C2 Mg1 (No. 136) / HSE06 / threshold energy for strong absorption (10 per micrometer) 5.830 eV / reflectivity R(λ = 589 nm) 11.47 % / real refractive index (589 nm) 2.024 / extinction coefficient at 589 nm 0.000 / real refractive index (193 nm) 2.920 / extinction coefficient at 193 nm 1.168
Cu1 F1 Se1 Sr1 (No. 129) / RS-DDH / threshold energy for strong absorption (10 per micrometer) 3.591 eV / reflectivity R(λ = 589 nm) 16.87 % / real refractive index (589 nm) 2.394 / extinction coefficient at 589 nm 0.000 / real refractive index (193 nm) 2.180 / extinction coefficient at 193 nm 1.225
H6 Mg1 Pb1 Sr1 (No. 156), +3.6% shear strain between [0001] and [1-100] / mBJ / threshold energy for strong absorption (10 per micrometer) 3.787 eV / reflectivity R(λ = 589 nm) 16.61 % / real refractive index (589 nm) 2.376 / extinction coefficient at 589 nm 0.000 / real refractive index (193 nm) 1.589 / extinction coefficient at 193 nm 1.515
InGa6P4Sb3 (Cm), +0.5% uniaxial strain along [010] / r²SCANh / threshold energy for strong absorption (10 per micrometer) 2.340 eV / reflectivity R(λ = 589 nm) 34.75 % / real refractive index (589 nm) 3.849 / extinction coefficient at 589 nm 0.290 / real refractive index (193 nm) 1.414 / extinction coefficient at 193 nm 2.863
Al1 Cs1 Se2 (No. 71), at 8 GPa / PBEsol / threshold energy for strong absorption (10 per micrometer) 3.378 eV / reflectivity R(λ = 589 nm) 21.37 % / real refractive index (589 nm) 2.719 / extinction coefficient at 589 nm 0.000 / real refractive index (193 nm) 2.400 / extinction coefficient at 193 nm 2.212
Ge2 In1 O7 Sc1 (No. 12) / revPBE0 / threshold energy for strong absorption (10 per micrometer) 6.505 eV / reflectivity R(λ = 589 nm) 8.536 % / real refractive index (589 nm) 1.825 / extinction coefficient at 589 nm 0.000 / real refractive index (193 nm) 2.230 / extinction coefficient at 193 nm 0.129
γ-Si<sub>3</sub>N<sub>4</sub> (No. 227), +1.5% biaxial strain in the (111) plane / TM / threshold energy for strong absorption (10 per micrometer) 5.653 eV / reflectivity R(λ = 589 nm) 16.29 % / real refractive index (589 nm) 2.354 / extinction coefficient at 589 nm 0.000 / real refractive index (193 nm) 3.084 / extinction coefficient at 193 nm 0.415; vs observed: unstrained Si3N4 (amorphous): refractive index 2.05 (infrared)
N6 Zn1 (No. 5) / HSE06 / threshold energy for strong absorption (10 per micrometer) 5.207 eV / reflectivity R(λ = 589 nm) 9.800 % / real refractive index (589 nm) 1.911 / extinction coefficient at 589 nm 0.000 / real refractive index (193 nm) 2.913 / extinction coefficient at 193 nm 1.435
Al1 Co1 Li1 Nb1 (No. 216), -2.4% uniaxial strain along [110] / HSE06 / threshold energy for strong absorption (10 per micrometer) 1.767 eV / reflectivity R(λ = 589 nm) 55.44 % / real refractive index (589 nm) 6.414 / extinction coefficient at 589 nm 1.617 / real refractive index (193 nm) 1.668 / extinction coefficient at 193 nm 2.107
S2 Sb4 Se3 Te1 (No. 6), on the lattice of In4S2Se3Te / HSE06+D3(BJ) / threshold energy for strong absorption (10 per micrometer) 1.254 eV / reflectivity R(λ = 589 nm) 60.90 % / real refractive index (589 nm) 6.203 / extinction coefficient at 589 nm 3.403 / real refractive index (193 nm) 0.941 / extinction coefficient at 193 nm 1.668
C1 N6 O1 (No. 62), at 4 GPa / HSE06+D3(BJ) / threshold energy for strong absorption (10 per micrometer) 4.733 eV / reflectivity R(λ = 589 nm) 11.31 % / real refractive index (589 nm) 2.013 / extinction coefficient at 589 nm 0.000 / real refractive index (193 nm) 1.318 / extinction coefficient at 193 nm 0.594
O6 Pb2 W1 Zn1 (No. 87) / HSE06 / threshold energy for strong absorption (10 per micrometer) 3.886 eV / reflectivity R(λ = 589 nm) 19.87 % / real refractive index (589 nm) 2.609 / extinction coefficient at 589 nm 0.000 / real refractive index (193 nm) 2.068 / extinction coefficient at 193 nm 1.552
cubic perovskite CsCdF3 (Pm-3m) / HSE06 / threshold energy for strong absorption (10 per micrometer) 7.378 eV / reflectivity R(λ = 589 nm) 4.182 % / real refractive index (589 nm) 1.514 / extinction coefficient at 589 nm 0.000 / real refractive index (193 nm) 1.714 / extinction coefficient at 193 nm 0.006
C1 Cl4 (No. 121) / evGW@r²SCAN / threshold energy for strong absorption (10 per micrometer) 10.72 eV / reflectivity R(λ = 589 nm) 4.794 % / real refractive index (589 nm) 1.561 / extinction coefficient at 589 nm 0.000 / real refractive index (193 nm) 1.649 / extinction coefficient at 193 nm 0.000
zinc-blende MgSe, -1.5% biaxial strain in the (001) plane / r2SCAN / threshold energy for strong absorption (10 per micrometer) 4.574 eV / reflectivity R(λ = 589 nm) 14.15 % / real refractive index (589 nm) 2.206 / extinction coefficient at 589 nm 0.000 / real refractive index (193 nm) 1.990 / extinction coefficient at 193 nm 1.859; vs observed: unstrained MgSe (phase not stated): refractive index 2.42 (at 589 nm)
Ag1 Cu1 Mg1 Se4 Si1 (No. 82) / HSE06 / threshold energy for strong absorption (10 per micrometer) 3.238 eV / reflectivity R(λ = 589 nm) 19.69 % / real refractive index (589 nm) 2.593 / extinction coefficient at 589 nm 0.074 / real refractive index (193 nm) 2.404 / extinction coefficient at 193 nm 1.449